hybrid DFT (HSE06) gives O interstitial near the amorphous HfO$_2$/amorphous In$_3$GaZn$_2$O$_8$ interface (1.8 Å into the amorphous In3GaZn2O8 from interface 1, bonded to 1 Hf + 1 O at charge +2, bonded to 1 Hf + 2 Zn at charge -2) (remark: one site in one model; a metastable level; the glass itself may hold the carrier; its depth differs with its charge; this method missed its lab check; includes rebonding) an energy of the vertical +2 → +1 charge transition level measured from the valence band edge of amorphous In$_3$GaZn$_2$O$_8$ of 2.32 eV, an E$_{relax}$ after vertical transition (+2 → +1) of 1.77 eV and an offset ΔQ of the potential energy minima in the configuration coordinate diagram, +2/+1 of 7.7 amu^½ Å.
hybrid DFT (HSE06) predicts that H interstitial near the amorphous Al$_2$O$_3$/amorphous In$_3$GaZn$_2$O$_8$ interface (3.2 Å into the amorphous Al2O3 from interface 1, bonded to 1 O at charge +1, bonded to 2 Al + 1 Zn at charge -1) (remark: one site in one model; a metastable level; its depth differs with its charge; this method missed its lab check; includes rebonding) has an energy of the vertical -1 → 0 charge transition level measured from the valence band edge of amorphous In$_3$GaZn$_2$O$_8$ of 0.53 eV, an E$_{relax}$ after vertical transition (-1 → 0) of 1.70 eV and an offset ΔQ of the potential energy minima in the configuration coordinate diagram, 0/-1 of 8.5 amu^½ Å.